Calculated properties

crystal, space group, case, method, remark, surface energy [J m⁻²], experiment
anatase-type zirconium dioxide (110) surface, "I4_1/amd, no. 141", d_slab = 5.7 Å, PBE, doubtful: it includes the strain energy of another functional's geometry, 1.32, "ZrO2 (monoclinic, P21/c): mean surface energy = 1.9 J/m² (surface enthalpy, derived from calorimetric data)"
Na2TaNbO6, R-3, "(11-20) surface, 5.5 Å film", WC, doubtful: it includes the strain energy of another functional's geometry, 0.93, -